Simulation summary

r2SCAN+rVV10 predicts that the indium bismuth phosphide In4BiP3 [Amm2, #38] has a mean free path above which phonons carry half of the heat at 300 K (Boltzmann transport, r²SCAN) of 40.5 nm and a r2SCAN BTE 4ph share of heat-carrying phonon scattering at T = 300 K of 22.8 %.
r²SCAN gives the lithium molybdenum oxide Li3MoO4 [I-42m, #121] a net magnetization of 0.00 μ_B/atom.